Computed values

DFT (PBE) predicts that LiAg (#141) has a resistivity times mean free path, ρλ (along c) of 8.560 10⁻¹⁶ Ω m².